Calculated properties

ordered Sc0.0625Ga0.9375N (space group I-43m, no. 217) / HSE06 / energy of formation: -0.61 eV/atom
Ca9In10Si12O48 (space group F222) / r2SCAN / energy of formation: -2.78 eV/atom
PdTa2B (space group Cmcm, no. 63) / PBEsol / energy of formation: -0.59 eV/atom
Hg2AuRh2Mn3 (space group Pmm2, no. 25) / r2SCAN / energy of formation: -0.25 eV/atom
Sc2Ca2O5 (space group Pbam, no. 55) / r2SCAN / energy of formation: -3.56 eV/atom
W6CdPb2S14Cl14 (space group R-3, no. 148) / HSE06+D3 / energy of formation: -0.76 eV/atom
Y3BiTi4O14 (space group C2/c) / PBEsol / energy of formation: -3.14 eV/atom
Al3NiFe3Mn (space group R-3m, no. 166) / r2SCAN / energy of formation: -0.23 eV/atom
C6H8O2N2S (space group P-1, no. 2) / r2SCAN+rVV10 / energy of formation: -0.31 eV/atom
IrInP6 (space group Pn-3) / r2SCAN / energy of formation: -0.29 eV/atom
MoMg2N3 (space group C2/m, no. 12) / r2SCAN / energy of formation: -0.87 eV/atom
W3Tl2O12 (space group C2/c, no. 15) / r2SCAN+U / energy of formation: -1.75 eV/atom